Task: estimate the DFT (LDA) result for bcc Fe in Im-3m ((110) biaxial strain, ε∥ = +3%, ε⊥ = 0).
Answer: orbital moment of the most magnetic element 0.060 μB, energy relative to the unstrained cell 31.61 meV/atom and mean in-plane stress, positive in tension 14.97 GPa

Task: estimate the DFT-PBEsol result for VCd3 in Pm-3m (remark: not the ground state; doubtful: the run may have ended in a false, metastable or unconverged electronic or spin state).
Answer: orbital moment of the most magnetic element -0.075 μB

Q: What does DFT (LDA) give for VMnAl2 in P4/mmm?
A: The orbital moment of the most magnetic element is 0.037 μB, the Poisson's ratio (Hill average) is 0.287, the longitudinal speed of sound in a polycrystal is 7.184 km/s, the transverse speed of sound in a polycrystal is 3.929 km/s and the elastic Debye temperature is 556.8 K.

Q: What does DFT-PBEsol give for TaCoIrNi in Pmmm?
A: The orbital moment of the most magnetic element is 0.042 μB, the shear modulus (Hill average) is 148.0 GPa, the Young's modulus (Hill average) is 378.2 GPa, the Poisson's ratio (Hill average) is 0.278, the longitudinal speed of sound in a polycrystal is 5.502 km/s and the transverse speed of sound in a polycrystal is 3.051 km/s.

Q: What does DFT-r2SCAN give for Co2PtNi in Pmmm?
A: The orbital moment of the most magnetic element is 0.086 μB, the Poisson's ratio (Hill average) is 0.315, the longitudinal speed of sound in a polycrystal is 5.241 km/s, the transverse speed of sound in a polycrystal is 2.725 km/s and the elastic Debye temperature is 395.9 K.

Q: What does WC give for TiMnRh2 in P4/mmm (remark: not the ground state)?
A: The orbital moment of the most magnetic element is 0.030 μB.

Q: What does DFT-r2SCAN give for Mn3Sn in P6_3/mmc (remark: doubtful)?
A: The orbital moment of the most magnetic element is 0.007 μB.

Task: estimate the DFT-PBEsol result for RuCo3 in P-6m2.
Answer: orbital moment of the most magnetic element 0.066 μB

Task: estimate the DFT (LDA) result for CoNiAgCu in Pmm2 (uniaxial [001] strain of -1%).
Answer: orbital moment of the most magnetic element 0.114 μB, energy relative to the unstrained cell 0.772 meV/atom and uniaxial stress, positive in tension -1.903 GPa

Task: estimate the DFT (LDA) result for inverse Heusler Mn2CoGe in F-43m (-2.25% biaxial strain in the (001) plane).
Answer: orbital moment of the most magnetic element 0.012 μB, energy relative to the unstrained cell 6.040 meV/atom and mean in-plane stress, positive in tension -3.994 GPa

Q: What does DFT-PBEsol give for FePd2Ag in P4/mmm?
A: The orbital moment of the most magnetic element is 0.065 μB.

Q: What does DFT (LDA) give for CoCu3 in Cmmm?
A: The orbital moment of the most magnetic element is 0.086 μB, the Poisson's ratio (Hill average) is 0.330, the longitudinal speed of sound in a polycrystal is 5.656 km/s, the transverse speed of sound in a polycrystal is 2.848 km/s and the elastic Debye temperature is 432.3 K.